DFT results

## hexagonal La2O3 (P-3m1), F on O's site next to N on O's site, charge -1, spin 1/2, on the O site with 6 La at a mean 2.73 Å and the O site with 4 La at a mean 2.39 Å, about Cs symmetry, nucleus: La with 1 N at 2.30 Å and 6 O at 2.38 to 2.83 Å, 6.69 Å from the atom with the most spin
hybrid DFT (HSE06) results
remark: hardly checked against measurements for such a metal; this charge is never the stable one; the defect's images may have set the spin's place; the orbital term is left out, and may be large; the isotropic part lacks core polarization
isotropic ¹³⁹La hyperfine coupling a: 31.1 MHz
axial ¹³⁹La hyperfine coupling b (A∥ = a + 2b): -0.64 MHz